Calculated properties

Li3BiO4 [No. 69] | HSE06 | optical transition energy (median) 7.704 eV
Hf3SnSSe7 [No. 156] | r2SCAN+D3(BJ) | calculated largest eigenvalue gap in the neighborhood of the Fermi level 0.741 eV | calculated occupied-unoccupied gap 0.741 eV
Y3Sc5N8 [No. 8], neutral N vacancy defect (Vac_N) (site 5 of 8), 32-atom supercell, elemental reference states | r2SCAN+SOC (remark: doubtful: it includes the strain energy of another functional's geometry) | defect formation enthalpy ΔHf 3.88 eV
LaI3 [No. 63], two-dimensional structure, 2L | r2SCAN+D3(BJ) | ionization potential (IP) 6.24 eV